DFT results

1. ZnBi2MnO6 (space group R3), Cd substituting for Zn, 1 in 4: HSE06 hybrid DFT theoretical widest gap near the Fermi level 2.069 eV, theoretical gap between filled and empty levels 2.069 eV, net spin moment of the cell 12 μB, largest spin moment on one atom 2.736 μB
2. YZrGe (space group P4/nmm), (100) surface, 12.4 Å film: HSE12s density of states within about 0.2 eV of the Fermi level 0.754 states/eV per atom
3. Ga$_2$AlSi$_3$P$_3$ (space group No. 8): HSE06 hybrid DFT mean distance from Al to its 4 nearest neighbours 2.381 Å, mean distance from Ga to its 4 nearest neighbours 2.380 Å
4. Al$_4$Fe$_5$Si(101) surface (space group No. 123), slab thickness = 11.0 Å: DFT (PBEsol) density of states within about 0.2 eV of the Fermi level 0.935 states/eV per atom, spin polarisation near the Fermi level -40.69 %, largest spin moment on one atom 2.741 μB
5. NaGeP (space group No. 186): PET-OMAD-S (machine-learned potential) (remark: without LO-TO splitting) top optical phonon 363 cm-1
6. SnGa$_2$AuSr(100) surface (space group No. 44), slab thickness = 8.7 Å: PBEsol+D3(BJ) work function 3.8 eV
7. Sn$_3$Pd$_4$SrBa$_2$ (space group No. 115), neutral Pd monovacancy (site 2 of 3), 30-atom simulation cell: r2SCAN+D3(BJ)-ATM density of states within about 0.4 eV of the Fermi level 0.584 states/eV per atom
8. Mo$_3$Nb$_2$Ti(010) surface (space group No. 35), slab thickness = 9.0 Å: r2SCAN meta-GGA surface energy 2.6 J/m2
9. Pd$_6$Pt$_2$Nb(001) surface (space group No. 12), slab thickness = 11.8 Å: HISS (remark: doubtful: it includes the strain energy of another functional's geometry) surface energy 1.5 J/m2
10. GaGeSe (space group No. 166), two-dimensional crystal, 1L: rVV10 energy of formation -0.3 eV/atom
11. Bi$_8$AgCu$_3$Pt$_4$ (space group No. 164): optB88-vdW density of states within about 0.4 eV of the Fermi level 0.397 states/eV per atom
12. La$_6$CN$_2$O$_3$ (space group No. 12), F dopant on an O site (site 1 of 2), x_F = 11.1%: r2SCAN+D3(BJ)-ATM density of states within about 0.4 eV of the Fermi level 0.265 states/eV per atom
13. Ga$_4$AuPd$_3$Ca$_2$ (space group No. 115), neutral Pd on the Ga site (site 3 of 3), 30-atom simulation cell: r2SCAN meta-GGA mean outward shift of the defect site's first shell of neighbours 0.066 Å, largest shift of a host atom 0.543 Å
14. MnZnTi2O6 (space group R3), In substituting for Zn, 1 in 4: HSEsol theoretical widest gap near the Fermi level 2.415 eV, theoretical gap between filled and empty levels 0.466 eV, largest spin moment on one atom 4.527 μB
15. CsClF$_6$(11-20) surface (space group No. 166), slab thickness = 8.6 Å: SG4 electron affinity 4.8 eV
16. NbTi$_4$HfN$_6$ (space group No. 123), Mn dopant on a Ti site (site 2 of 2), 1 in every 16 substituted: HSE06 hybrid DFT net spin moment of the cell 4.598 μB, largest spin moment on one atom 4.007 μB
17. GaFeGe(010) surface (space group No. 70), slab thickness = 8.5 Å: r2SCAN meta-GGA net moment 0.7 μB/atom
18. Ag5Pb2O6 (space group P-31m), neutral C interstitial, 26-atom cell: HSE12 density of states within about 0.4 eV of the Fermi level 0.069 states/eV per atom
19. Mn$_2$PAs (space group No. 31): DFT (PBEsol) density of states within about 0.2 eV of the Fermi level 0.544 states/eV per atom, spin polarisation near the Fermi level -51.15 %, shear modulus (Hill average) 114.9 GPa, Young's modulus (Hill average) 283.2 GPa, largest spin moment on one atom 1.564 μB, Poisson's ratio (Hill average) 0.232
20. Nb2AlC MAX phase (space group P63/mmc), Pb substituting for Al, 1 in 8: PET-OMAD-S (machine-learned potential) substitution energy 1.0 eV
21. AlPd$_8$Fe$_2$(100) surface (space group No. 12), slab thickness = 13.2 Å: HSE06 hybrid DFT density of states within about 0.2 eV of the Fermi level 0.295 states/eV per atom, spin polarisation near the Fermi level -25.58 %, largest spin moment on one atom 3.784 μB
22. InMn$_4$Hf (space group No. 216), neutral In monovacancy, 24-atom simulation cell: DFT (PBEsol) density of states within about 0.4 eV of the Fermi level 1.344 states/eV per atom, spin polarisation near the Fermi level 2.44 %, largest spin moment on one atom 0.899 μB
23. Mo$_2$W$_3$Ta$_2$ (space group No. 12): r2SCAN-L density of states within about 0.4 eV of the Fermi level 0.463 states/eV per atom
24. BaHo2O5Pd (space group No. 127): DFT (PBEsol) net moment 0.9 μB/atom
25. Ga$_3$Pt$_4$MgSr$_2$ (space group No. 115), neutral Ga monovacancy (8-fold site), 40-atom simulation cell: r2SCAN meta-GGA mean outward shift of the defect site's first shell of neighbours 0.058 Å, largest shift of a host atom 0.217 Å
26. Zn$_3$MgSeTe$_3$ (space group No. 8), neutral native Mg interstitial, 32-atom simulation cell: HSE06 hybrid DFT theoretical widest gap near the Fermi level 1.093 eV, theoretical gap between filled and empty levels 1.093 eV
27. Al$_2$CoHf (space group No. 123), Ti dopant on a Hf site, 1 in every 8 substituted: r2SCAN meta-GGA lattice constant a 2.926 Å, lattice constant c 6.910 Å, mean distance from the doped site to its 12 nearest neighbours 2.919 Å, change in volume per atom -0.947 %
28. Bi$_2$Ti(010) surface (space group No. 70), slab thickness = 10.1 Å: r2SCAN+D3(BJ)-ATM density of states within about 0.2 eV of the Fermi level 0.697 states/eV per atom
29. RuAgCsBr$_5$Cl (space group No. 1): DFT (PBEsol) mean distance from Br to its nearest neighbour 2.468 Å
30. Ru2Co2PtAl5 (space group P4mm): DFT (PBEsol) density of states within about 0.4 eV of the Fermi level 0.506 states/eV per atom, spin polarisation near the Fermi level 0.90 %, largest spin moment on one atom 0.236 μB
31. Mn$_3$VTe$_8$ (space group No. 166), two-dimensional crystal, 1L: r2SCAN+rVV10 net moment 0.9 μB/atom
32. Pt, slab model of the (111) surface, approximately 9 Å thick, with Ni on the outermost Pt sites: r2SCAN meta-GGA work function 5.1 eV